DFT results

Al₂NP (Pmn2₁) was studied in PBE+D3(BJ), where its calculated band gap Eg equals 0.30 eV.
Within PET-OMat-S (machine-learned potential), Ti₃VO₈ (Cm) (remark: without LO-TO splitting) is found to have a top zone-centre optical mode of 877 cm-1.
Ba₃ZnMnO₆ (R3̄c) was studied in r2SCAN meta-GGA, where its largest single-site spin moment (m_max) equals 2.910 μB.
Zr2W2C3 (R3m) (-0.5% biaxial strain in the (0001) plane) was studied in DFT (PBEsol), where its density of states within about 0.2 eV of the Fermi energy equals 0.424 states/eV per atom, its elastic strain energy equals 0.869 meV per atom and its mean in-plane normal stress in the tension-positive convention equals -2.355 GPa.
Within MACE-MPA-0 (machine-learned potential), FeCoPt₂ (I4̄m2) is found to have a lowest Γ-point phonon frequency excluding acoustic modes (imaginary reported as negative) of 120.1 cm-1.
CaCoNiAs2 (I-4m2) (-1% biaxial strain in the (110) plane) was studied in DFT (PBEsol), where its volume per atom equals 15.8 Å³/atom.
Experiment gives unstrained ThO2 (Fm-3m) a band gap of 5.75 eV. ThO₂ (Fm3̄m) (strained +5.4% in shear between [001] and [110]) was studied in vdW-DF-cx, where its calculated smallest valence-to-conduction band gap at the same k-point equals 4.489 eV.
Within AM05, ordered Hf₀.₅Zr₀.₅S₂ (R3̄m) (remark: doubtful: it includes the strain energy of another functional's geometry) is found to have a ΔEf of -1.26 eV/atom.